Simulation summary

crystal; symmetry; system; functional; remark; ⁷⁵As A-tensor principal value closest to zero [MHz]; ⁷⁵As hyperfine principal component A_2 (ordered by magnitude) [MHz]; ⁷⁵As principal hyperfine coupling constant of largest magnitude [MHz]
zinc-blende GaAs; F-43m; interstitial As, charge 0, spin 1/2, about Cs symmetry, nucleus: As with 4 Ga at 2.44 to 2.48 Å, 3.24 Å from the atom with the most spin, mean of 2 alike; DFT-HSE06; "the isotropic part lacks core polarization; in a test radical the isotropic part was over 25% off the all-electron value"; 122; 123; 155